DFT results

Calculations on RuCo3Ni2 [P3m1] with PBEsol+DMFT yield a largest local d moment surviving at long times in the paramagnet of 0.871 μ_B, a largest unscreened (instantaneous) d-shell local moment of 1.650 μ_B and a ratio of the quasiparticle effective mass to the band mass of 2.089.